Task: estimate the r2SCAN result for selenium on a lattice site next to nitrogen at an interstitial site in silicon (charge +1, Cs symmetry, atom: the defect's N, with 3 Si as neighbours).
Answer: on-site force constant along the stiffest axis (all other atoms fixed) 46.4 eV/Å², on-site IFC (intermediate axis, other atoms fixed) 17.1 eV/Å² and lowest eigenvalue of the single-atom Hessian (all other atoms frozen) 3.25 eV/Å²